Simulation summary

wurtzite ZnS with 25% Ca on the cation sublattice, cell and ions relaxed to zero stress, one Zn$_{36}$Ca$_{12}$S$_{48}$ SQS cell, single ferroelectric domain | DFT-LDA (remark: not checked against measurements) | d33,f (clamped film, along c) 7.90 pm/V
La- and Ta-codoped o-Hf$_{0.5}$Zr$_{0.5}$O$_{2}$ (Pca2₁), La at 6.25% and Ta at 6.25% of the cation sublattice, film orientation (001), biaxial strain +2%, alloy model: one Hf$_{14}$Zr$_{14}$La$_{2}$Ta$_{2}$O$_{64}$ SQS, domain state: single, tensor axes: 1 = long axis, 3 = P direction from the fluorite reference | r2SCAN+rVV10 (remark: not checked against measurements) | d$_{33}$,eff of a clamped film along the film normal -7.72 pm/V
wurtzite GaN with Ca on 8.33% of the cation sites and Si on 8.33% of the cation sites, (0001) film at 0% biaxial strain, one quasi-random Ga40Ca4Si4N48 cell, single domain | r2SCAN+rVV10 (remark: this method missed its lab check) | d$_{33}$,eff of a clamped film along the film normal 2.32 pm/V
wurtzite ZnO co-doped with Na (25% of cation sites) and In (25% of cation sites), cell and ions relaxed to zero stress, one Zn$_{24}$Na$_{12}$In$_{12}$O$_{48}$ SQS cell, single ferroelectric domain | r2SCAN meta-GGA (remark: the same calculation in r2SCAN+rVV10 missed its lab check; functionals disagree widely) | d33,f (clamped film, along c) 40.49 pm/V